cleavage of the Al–N bond by H3PO4 in water for the AlCl2(H2O)-NH2 cluster model of AlN, extra explicit waters: 3, etchant: 1 M, path: new group binds to the metal first
functional: LC-ωPBE-D3(BJ)/SMD//B3LYP-D4
remark: this method missed its lab check; includes the metal's uptake of water; the metal may hold too few waters
Gibbs energy of the reactant complex relative to the separated reactants (25 °C): -23.6 kJ/mol
Gibbs energy of the first transition state relative to the separated reactants (Al-O forms, 25 °C): 14.2 kJ/mol
Gibbs energy of the first intermediate relative to the separated reactants (with the bond whole and a new group other than water on the metal, 25 °C): -1.8 kJ/mol
Gibbs energy of the second transition state relative to the separated reactants (3 H transfers, 25 °C): -1.4 kJ/mol
Gibbs energy of the second intermediate relative to the separated reactants (with the bond whole and a new group other than water on the metal, 25 °C): -46.2 kJ/mol
Gibbs energy of the third transition state relative to the separated reactants (Al-N breaks and H transfer, 25 °C): 20.0 kJ/mol

hexagonal GaN in P6_3mc, Zn on Ga's site at the threading mixed (a+c) dislocation, b = (1/3)⟨11-23⟩, u = [0001], gliding on (1-100), lowest-energy core of those found, linear defect density 1/(10.4 Å)
functional: r2SCAN
distance from Zn to its nearest atom (at the core, charge -1): 1.91 Å
Löwdin charge of Zn (at the core, charge -1): 1.49 e
distance of its best site from the core's centre (charge -1): 4.6 Å
excess Voronoi volume of its best site in the clean core (charge -1): 8.5 %

co-substituted layered hexagonal Al0.75Sc0.25N (no buckling allowed) with Ca at a cation fraction of 4.17% and O at an anion fraction of 4.17%, unstressed, disorder represented by a single Al34Sc12Ca2N46O2 quasirandom cell
functional: r2SCAN+rVV10
remark: not checked against measurements
energy relative to the wurtzite phase: 124.9 meV per formula unit

alpha-Al2O3, Mo interstitial, Q = +2, S = 1, ~S6
functional: HSE06
net spin on all the Al atoms: 0.04 electrons
net spin on all the Mo atoms: 1.54 electrons
net spin on all the O atoms: 0.42 electrons

Ge-I, substitutional Al paired with substitutional N, at the measured lattice, charge -2, Cs symmetry, local vibrational mode: the highest of 5, shared by the defect's N and Al
functional: r2SCAN
remark: the cell may be too small
share of the mode's kinetic energy (on the defect's N): 0.79
share of the mode's kinetic energy (on the defect's Al): 0.19
angle of the motion from a ⟨111⟩ direction (for the defect's N): 22 degrees

Cp adsorbed on Si-terminated HfSi(210) (axes b < c < a)
functional: rev-vdW-DF2
remark: this method missed its lab check
formation energy (against CH4(g) and H2(g)): 4.41 eV

gallium replacing one silicon atom in the topmost atomic plane of the nickel/silicon-terminated (010) surface of NiSi, lattice constants ordered b < a < c
functional: r2SCAN+rVV10 on rescaled rev-vdW-DF2 geometries
remark: the same calculation in rev-vdW-DF2 missed its lab check on pure metals
substitution energy (Ga taken from gaseous GaH3 minus 3/2 H2, Si returned to solid Si): -1.71 eV
segregation energy (from the like site 5.0 Å deep, negative if this site is favored): -0.43 eV

the reaction Co(tmeda)Cl2* → Co(CH3N(CH2)CH2CH2N(CH3)CH3)Cl2* + H* on Si-terminated CoSi2(111) precovered with 5.4 CH3 per nm², 1.49 nm² cell, tmeda: tetramethylethylenediamine
functional: RPBE//rev-vdW-DF2
remark: the surface itself rearranges; any barrier to entering the layer is left out
energy of the transition state relative to the gas-phase reactant: 1.70 eV

reactant-side complex (gas-phase silylation, CuI + Si2Cl6 → Cu(SiCl3) + SiCl3I), total electron spin 0
functional: PBE0-D3(BJ)//ωB97X-D3(BJ)
remark: not checked against measurements
enthalpy at 298 K relative to the separated reactants: -73.6 kJ/mol

silicon dangling bond back-bonded to three silicon atoms near the interface of Al2O3 with Si(001), 0.5 Å into the Si from interface 2, the lower (001) face of Si against Al2O3, total charge 0, reaction: among the atoms of Si• + HCl, a step that breaks O-H
functional: RPBE
remark: one path at one site in one model; the start was held apart, and is no minimum; the path dips below its end; the start differs between HSE06 and r2SCAN; not checked against measurements
reaction energy (final less initial state): 0.34 eV

V_O in a-In-Al-O (In:Al = 2:1), E_F at the CBM, referenced to ½O2
functional: r2SCAN
remark: a learned potential made the glass; not checked against measurements
standard deviation over sites of the formation energy (charge +2): 0.72 eV

outward diffusion of B at the Mo(111) surface, 1.9 B atoms/nm², from its most stable site up to 2.15 Å deep to that on the surface
functional: r2SCAN+rVV10 + harmonic transition-state theory on rescaled rev-vdW-DF2 geometries and vibrations
remark: not checked against measurements; a host atom moved far off its site; a whole plane shifted sideways, so it may depend on the slab's size
log10 of the rate constant in s⁻¹ (200 °C): -4.4
log10 of the rate constant in s⁻¹ (300 °C): -1.4
log10 of the rate constant in s⁻¹ (400 °C): 0.6

Ru substituting for Al at the Σ7 (321)[-111] symmetric tilt grain boundary in CsCl-type NiAl, solute on the Al site 2.8 Å away from the interface plane, boundary area of 0.92 nm² per solute atom
functional: r2SCAN
remark: not checked against measurements
segregation energy from a substitutional site in bulk NiAl (negative if bound): -0.38 eV

a-In–Ga–Zn–O with cation ratio In:Ga:Zn = 10:1:1, Ga atom (bonded to 6 O; 3.44 Å from the defect) at an O vacancy (charge +2; the missing O was bonded to 4 In; nearest metals In at 2.0 Å, In at 2.2 Å, In at 2.3 Å, In at 2.3 Å and Ga at 3.4 Å)
functional: HSE06 on r2SCAN geometries
remark: such values missed their lab check; a learned potential made the glass
quadrupole coupling C_Q of ⁷¹Ga: -8.5 MHz

reaction ZrCp2Cl2* → ZrCp2Cl* + Cl* on Si-terminated ZrSi2(021) (axes c < a < b)
functional: harmonic transition-state theory on optB88-vdW//rev-vdW-DF2
remark: the same calculation in rev-vdW-DF2 missed its lab check on barriers; DFT didn't follow the whole path
log10 of the forward rate constant in s⁻¹ (200 °C): 9.2
log10 of the forward rate constant in s⁻¹ (300 °C): 9.8
log10 of the forward rate constant in s⁻¹ (400 °C): 10.2
log10 of the backward rate constant in s⁻¹ (300 °C, per site at unit coverages): 7.3
log10 of the reaction probability per collision from the gas (300 °C): 0.0

Al–N bond cleavage in Al(OH)F(H2O)-NHAl(OH)2(H2O) (a cluster model of AlN) by HF together with H3O⁺ in aqueous solution, 3 extra explicit H2O, [preassociated etchant] = 1 M, via initial coordination of the entering group to the metal
functional: ωB97M-V/SMD//B3LYP-D4
remark: this method missed its lab check; the metal has fewer neighbors than in many solids, so may react far more easily than its film; the metal may hold too few waters; ωB97M-V's barriers on metals are below measured ones; forms with a further bridge, which can be much lower, were left out
gas-phase electronic part of the Gibbs energy barrier at 25 °C: 174.4 kJ/mol
continuum solvation part of the Gibbs energy barrier at 25 °C: -122.9 kJ/mol
zero-point part of the Gibbs energy barrier at 25 °C: -1.3 kJ/mol
thermal enthalpy part of the Gibbs energy barrier at 25 °C: -2.2 kJ/mol
entropic (-TΔS) part of the Gibbs energy barrier at 25 °C: 5.1 kJ/mol